## ScTiN2 (R-3m)
linear response in PBEsol results
electron-phonon coupling constant: 0.42

## B2P2O7F2 (C2)
r2SCAN results
D_calc: 2.61 g/cm^3
energy above the lowest-energy combination of other phases: 24 meV/atom
cohesive energy Ec: 5.68 eV atom⁻¹

## LiZnIn (P-6m2), wavelength: 300, thickness: 10
PBEsol results
lowest of the three principal plasma energies: 5.97 eV
ratio of the two largest principal plasma energies (smaller/larger): 0.79
optical reflectance for 300 nm light: 74 %
−ε′/ε″ (300 nm): 2.12
lightness L*: 87
colour coordinate a*: 0.00

## YAc2ScO6 (R3)
r2SCAN results
electronic contribution to the dielectric constant: 4.32
frequency of the softest optical mode at the Brillouin-zone center: 69 cm^-1
highest Γ-point phonon frequency including LO–TO splitting: 660 cm^-1
average polar-mode frequency ⟨ω⟩: 110 cm^-1

## WMo2Te2O15 (Cc)
r2SCAN results
formation energy from the elements: -1.64 eV atom⁻¹

## ordered In2Te0.5Se2.5 (P1)
r²SCAN+rVV10 results
conduction-band density of states effective mass: 0.15 m0
effective electron mass mn* in the direction of lowest mass: 0.14 m0
heaviest principal electron mass: 0.17 m0
energy separation to the next conduction band at the CBM: 0.74 eV
m*_DOS,h: 1.25 m0
mh* along the lightest direction: 0.39 m0

## cubic scandium fluoride
r2SCAN results
formation energy from the elements: -4.26 eV atom⁻¹
experimental value: formation enthalpy -389.4 kcal/mol (298 K)

## AgMoO2(AsO4) (Pna2_1)
HSE06 results
theoretical Eg (direct): 3.34 eV

## ordered K0.5Na0.5BO2 (R-3)
r2SCAN results
V/N: 12.6 Å³/atom

## Na2(BF4)(BH4) (C2)
r2SCAN results
theoretical band gap: 7.08 eV

## Cs2SnICl3 (Aem2)
r²SCAN+rVV10 results
theoretical Eg (direct): 1.73 eV

## ordered Ba2SbI0.5Cl0.5 (R-3m)
an optimally tuned hybrid (PBE-based, with a spin-orbit correction) results
theoretical direct–fundamental bandgap difference (optimally tuned hybrid functional): 0.20 eV

## Sr4Au3 (I-43d)
r2SCAN results
energy above the lowest-energy combination of other phases: 22 meV/atom
density of states at the Fermi energy: 0.55 per eV per atom

## sodium antimonite (NaSbO2) (C2/c)
HSE06, of the electrons alone, at long wavelengths results
optical anisotropy Δn: 0.190
RI: 1.903

## HgZn2(PO4)2 (P-1)
HSE06, on the structure from r²SCAN results
HSE06 electronic dielectric constant: 2.58

## Sr3Ir4Zn4 (I-43m)
PBEsol results
V/N: 20.9 Å³/atom

## RaAc2Sn2GeO10 (P4/mmm)
HSE06 results
theoretical band gap: 3.53 eV

## RaBeO2 (Fd-3m)
r2SCAN results
D_calc: 8.27 g/cm^3
cohesive energy Ec: 5.26 eV atom⁻¹

## LaBi3S6 (P2_1/c)
HSE06 results
theoretical band gap: 2.10 eV

## Pt2SeBr2 (I-4m2)
HSE06 results
theoretical band gap: 1.98 eV

## LiLu2In (Fm-3m)
PBEsol with the coupling to phonons results
γ: 7.03 mJ/(mol K²)

## KAuC3 (P-3m1)
r²SCAN+rVV10 results
formation energy from the elements: -0.07 eV atom⁻¹

## thallium oxychloride (TlOCl) (Pmmn)
HSE06+D3 results
formation energy from the elements: -0.74 eV atom⁻¹

## alpha-PbO2-type magnesium fluoride
r2SCAN results
total magnetic moment per atom: 0.00 Bohr magnetons per atom